Computed values

radium lead sulfide (RaPbS₂) [P2₁/c] was studied in DFT-r2SCAN, where its K0 equals 25 GPa.

Lu₂CoSe₂O₁₄Te₂ [P1̄] was studied in r2SCAN+U, where its E_form equals -1.80 eV per atom.

potassium calcium antimonide (KCa₁₁Sb₆) [P4/nmm] was studied in r2SCAN+rVV10, where its cell volume per atom equals 32.0 Å^3/atom.

Pb2ZrO6 [P21/c] was studied in DFT-HSE06, where its theoretical electronic band gap equals 1.54 eV.

Within DFT-r2SCAN, tetragonal barium dioxide [I4/mmm] is found to have a crystal elongation from the Wulff construction of 1, a flatness of the Wulff construction of 1.43, a largest {hkl} Wulff area fraction of 58 %, an area-weighted mean surface energy from the Wulff construction of 0.43 J/m^2, a nanoparticle formation energy (size 5 nm) of -2.020 eV per atom and an equilibrium crystal shape (ECS) sphericity Ψ of 0.79.

Within r2SCAN+U, potassium molybdenum oxide (K₇Mo₃O₁₃) [P1] is found to have an E_form of -2.07 eV per atom.

Within r2SCAN+rVV10, cadmium zinc selenide (CdZn₂Se₃) [Cc] is found to have a theoretical minimum direct band gap of 1.49 eV.

platinum zinc telluride (Pt₈Zn₆Te) [P4/mmm] was studied in DFT-r2SCAN, where its theoretical electronic band gap equals 0.00 eV.

BiCu24As7SeS31 [Cm] was studied in r2SCANh, where its cell volume per atom equals 18.4 Å^3/atom.

Within r2SCAN+rVV10, BeMgSi₂N₄ [Pc] is found to have a mass density of 3.20 g cm⁻³, an energy above the convex hull of competing phases of 43 meV atom⁻¹ and a cohesion energy of 5.71 eV per atom.

Within r2SCAN+rVV10, NaNbSeS [P63mc] is found to have a modulus of rigidity of 51 GPa and a modulus of elasticity of 127 GPa.

MgAc₂SiN₄ [P2₁/m] was studied in DFT-r2SCAN, where its modulus of rigidity equals 63 GPa and its modulus of elasticity equals 160 GPa.

Na2Zn7Sn2As8 [P42/nmc] was studied in r2SCAN+rVV10, where its E_form equals -0.32 eV per atom.

Within B3LYP, BeZn₁₁Cd₁₁HgO₂₄ [P1] is found to have a mass density of 6.23 g cm⁻³.

Within r2SCAN+rVV10, copper in an interstitial position in ZrHfInLiS₆ [C2/c] is found to have a relaxation volume Ω_rel of an interstitial copper atom of -2.3 Å³.

A (1 1 2)-oriented surface of titanium iridium germanide (TiIrGe) [Pnma] was studied in DFT-r2SCAN, where its vacuum work function equals 4.65 eV.

Sc3TaC3 [C2/m] was studied in r2SCAN+rVV10, where its K0 equals 151 GPa.

Within r2SCAN+U, a neutral vacant oxygen site in orthorhombic lanthanum vanadium trioxide is found to have a change in total supercell magnetisation on introducing a vacancy of 0.00 μ_B.

Within DFT-r2SCAN, lutetium oxide (Lu₃O) [P3̄m1] is found to have a K0 of 66 GPa.

Within DFT-r2SCAN, rubidium nickel boride (RbNi₂B₂) [Cmcm] is found to have an E_form of -0.19 eV per atom.

MgCa₄Te₂Se₃ [Imm2] was studied in DFT-r2SCAN, where its mass density equals 4.10 g cm⁻³, its energy above the convex hull of competing phases equals 48 meV atom⁻¹ and its cohesion energy equals 4.17 eV per atom.

gadolinium hafnium niobium oxide (GdHf₆NbO₁₆) [P1] was studied in DFT-r2SCAN, where its mass density equals 9.26 g cm⁻³, its energy above the convex hull of competing phases equals 43 meV atom⁻¹ and its cohesion energy equals 7.58 eV per atom.

HfSc₈B₁₂N₂F [R3m] was studied in DFT-PBEsol, where its mass density equals 4.74 g cm⁻³, its energy above the convex hull of competing phases equals 25 meV atom⁻¹ and its DOS at EF equals 0.28 per eV per atom.

Within DFT-r2SCAN, mercury indium oxide (Hg₃In₂O₆) [P6₃/mcm] is found to have a mass density of 8.06 g cm⁻³, an energy above the convex hull of competing phases of 106 meV atom⁻¹ and a cohesion energy of 3.07 eV per atom.